DFT results

tetragonal K2MgH4 (I4/mmm, No. 139), (001)-plane biaxial strain: +3.6% | PBE0@PBE | computed energy gap: 5.15 eV